According to r2SCAN meta-GGA, LiAuH2S2 (space group Pm, #6) (pressure: 6 GPa) (remark: doubtful) has an electron effective mass of 0.26 mₑ. At the r2SCAN meta-GGA level, Hf5Fe4Al (space group P4/mmm, #123) shows a net magnetization of 0.17 Bohr magnetons per atom. At the r2SCAN meta-GGA level, ordered In0.25Al0.75As (space group I4/mmm, #139) shows a computed energy band gap of 0.00 eV. At the DFT-LDA level, AgBC4N4 (space group P-43m, #215) (uniaxial strain ε = +1.6% along [001]) shows an electron effective mass of 2.84 mₑ. According to r2SCAN meta-GGA, MoCoNi2Si5 (space group Imm2, #44) ((100)-plane biaxial strain: +1%) has a V/N of 13.5 Å^3/atom. According to DFT (PBEsol), LiBiO3 (space group R3c, #161) (in the LiNbO3 lattice) has a minimum optical phonon frequency ω_min at the Γ point (imaginary modes negative) of 159.2 1/cm. According to SevenNet-0 (machine-learned potential), La4AgSe7 (space group C2/m, #12) has a V/N of 28.5 Å^3/atom. According to EAM (force field), TiCo3Pt5 (space group Imm2, #44) (remark: without LO-TO splitting) has a highest optical phonon frequency at Γ of 276 1/cm. At the HSE06@PBE level, MgC2 (space group I4/mmm, #139) shows a computed minimum vertical band gap of 4.689 eV. At the r2SCAN meta-GGA level, Y4CdAuZn2 (space group Pmm2) (+2.25% biaxial strain in the (100) plane) shows a computed energy band gap of 0.00 eV. According to LAK, CdSnO3 (space group R-3c, #167) has an absorption edge at α = 10 μm⁻¹ of 3.643 eV, a power reflection coefficient at 589 nm of 12.70 %, a refractive index at 589 nm of 2.108, a 589 nm extinction coefficient of 0.004, a refractive index at 193 nm of 2.237 and a 193 nm extinction coefficient of 0.532. At the HSE06 hybrid DFT level, RbIBr6 (space group P-1, #2) shows a computed minimum vertical band gap of 2.838 eV. According to PBEsol+DMFT, ordered Ta0.5Nb0.5C (space group P-6m2, #187) (pressure: 20 GPa) has a largest paramagnetic-state d-shell local moment at long times of 0.000 μ_B, a maximum instantaneous local moment of a d shell of 1.651 μ_B and a mass enhancement m*/m of 1.027. At the DFT (PBEsol) level, LaCoIn4 (space group Cmcm) shows a density of states N(E) averaged over approximately EF ± 0.4 eV of 0.524 states/eV per atom. According to MACE-MPA-0 (machine-learned potential), ordered GaAs0.5Sb0.5 (space group R3m, #160) ((10-10)-plane biaxial strain: +2%) has an E_strain of 6.326 meV atom⁻¹ and a mean in-plane stress σ∥ (positive = tensile) of 1.863 GPa. According to MS-B86bl, BaHOI (space group P63mc) has a computed energy band gap of 4.53 eV. According to HISS, Ta2TiMoSi4 (space group Pmm2, #25) has a V/N of 15.0 Å^3/atom. According to r2SCAN meta-GGA, Ti3Sn (space group Pm-3m, #221) has a density of states N(E) averaged over approximately EF ± 0.2 eV of 1.216 states/eV per atom. At the DFT (PBEsol) level, Nb2MnFeIr2Al2 (space group P-4m2, #115) ((001)-plane biaxial strain: +1.5%) shows an out-of-plane strain ε⊥ for the (001) orientation of -1.544 %. According to rSCAN, MnGaGe (space group P4/nmm, #129) ((001)-plane biaxial strain: +1.2%) has a density of states N(E) averaged over approximately EF ± 0.2 eV of 0.525 states/eV per atom, a spin polarisation of the electronic states near the Fermi level of -6.19 % and a maximum local spin moment of 2.981 μ_B. In the lab, unstrained MnGaGe (Cu2Sb type, P4/nmm) shows an ordered moment of 1.66 μB (for Mn, M(I) site). According to HSE06+D3(BJ), C2F3N (space group P21/c, #14) (pressure: 1.5 GPa) (remark: doubtful) has an electron effective mass of 2.95 mₑ. According to MS2, IrAl5 (space group P4/mmm) has a density of states N(E) averaged over approximately EF ± 0.2 eV of 0.318 states/eV per atom. According to AM05, VWRu2Ni4Si10 (space group C2, #5) has a density of states N(E) averaged over approximately EF ± 0.4 eV of 0.326 states/eV per atom. According to HSE06 hybrid DFT, Ba3FeTa2O9 (space group P-3m1, #164) ((0001)-plane biaxial strain: +1.5%) has a maximum local spin moment of 3.700 μ_B.